Simulation summary

- Bi1 Pb3 Sb5 Te12, two-dimensional crystal: PBE hole eff. mass (directional harmonic avg.) 0.307 m0
- C2 O4 Pb1 (No. 2), two-dimensional crystal, thickness 1 layer: rev-vdW-DF2 hole eff. mass (directional harmonic avg.) 2.236 m0
- Ge1 Hf1 O4 (No. 13): PBEsol (remark: doubtful) hole eff. mass (directional harmonic avg.) 2.380 m0
- S3 Sb2 (No. 62): r²SCAN+D3(BJ) hole eff. mass (directional harmonic avg.) 0.576 m0
- Cd3 Mg2 O6 Zn1 (No. 8): PBEsol hole eff. mass (directional harmonic avg.) 0.479 m0, mixing enthalpy with respect to Cm MgZn₂O₃ and Cm MgCd₂O₃ -3.036 meV per atom
- BaCaHfSnO6 (I-4): PBE (remark: doubtful) hole eff. mass (directional harmonic avg.) 1.607 m0
- ordered Ta₀.₅Nb₀.₅N (No. 5): LDA (remark: doubtful) hole eff. mass (directional harmonic avg.) 0.772 m0
- SnGe3S2Se2 (Pm): r²SCAN+rVV10 hole eff. mass (directional harmonic avg.) 0.545 m0
- C1 Cd1 O3 (No. 62): PBE (remark: doubtful) hole eff. mass (directional harmonic avg.) 3.320 m0
- Bi3 Sb1 Te6 (No. 6), two-dimensional crystal, thickness 1 layer: GLLB-SC hole eff. mass (directional harmonic avg.) 0.578 m0
- WSSe (R3m), sheet, 3 layers: RPBE hole eff. mass (directional harmonic avg.) 0.938 m0
- Sb2 Te3 (No. 166), two-dimensional crystal, N = 3 layers: revPBE+D3 hole eff. mass (directional harmonic avg.) 0.297 m0
- As2 Ga3 In3 P4 (No. 8): r2SCAN hole eff. mass (directional harmonic avg.) 0.165 m0
- AlInGa6P4As4 (P1): PBEsol hole eff. mass (directional harmonic avg.) 0.141 m0, mixing enthalpy with respect to Cm InGa₃P₂As₂ and Cm AlGa₃P₂As₂ 1.069 meV per atom
- Ge1 S1 Se1 Sn1 (No. 6), two-dimensional crystal, N = 2 layers: GLLB-SC (remark: doubtful) hole eff. mass (directional harmonic avg.) 0.447 m0
- Ge2 N4 Sn1 (No. 160): PBEsol (remark: doubtful) hole eff. mass (directional harmonic avg.) 1.150 m0